First-principles data

Calculations on GaAs(110) slab, initially bare, with Cl surface coverage of 17.7 atoms per square nanometre (periodic surface cell, 1.35 nm² in area) with r2SCAN+rVV10 (remark: a rebuilt layer, which a real surface needn't reach; from a provisional projection) yield a mean ICOHP of the intact back bonds to As before the modification (lifted surface Ga bonded to 3 Cl of the added atoms) of -5.55 eV and a mean ICOHP of the intact back bonds to As after the modification (lifted surface Ga bonded to 3 Cl of the added atoms) of -5.10 eV.